Task: estimate the DD-RSH-CAM with spin-orbit coupling result for Li2SrNb2O7 (space group Cmcm).
Answer: calculated excess of the least direct gap over the band gap by DD-RSH-CAM 0.01 eV

Q: What does DD-RSH-CAM with spin-orbit coupling give for Cd2Sn2AsP3 (space group C2)?
A: The calculated excess of the least direct gap over the band gap by DD-RSH-CAM is 0.00 eV.

Q: What does DD-RSH-CAM with spin-orbit coupling give for CuInAl4S8 (space group R3m, rhombohedral)?
A: The calculated excess of the least direct gap over the band gap by DD-RSH-CAM is 0.00 eV.

Q: What does DD-RSH-CAM with spin-orbit coupling give for Sr3Zr2O7 (space group I4/mmm, tetragonal)?
A: The calculated excess of the least direct gap over the band gap by DD-RSH-CAM is 0.39 eV.

Task: estimate the DD-RSH-CAM with spin-orbit coupling result for Cd4TeSe3 (space group Pmm2).
Answer: calculated excess of the least direct gap over the band gap by DD-RSH-CAM 0.00 eV

Task: estimate the DD-RSH-CAM with spin-orbit coupling result for Hg2ZnS3 (space group Imm2).
Answer: calculated excess of the least direct gap over the band gap by DD-RSH-CAM 0.00 eV

Q: What does DD-RSH-CAM give for KH2PO3S (space group Cm, monoclinic)?
A: The calculated excess of the least direct gap over the band gap by DD-RSH-CAM is 0.05 eV.

Q: What does DD-RSH-CAM give for Sc3BO6 (space group Cmc21, orthorhombic)?
A: The calculated excess of the least direct gap over the band gap by DD-RSH-CAM is 0.03 eV.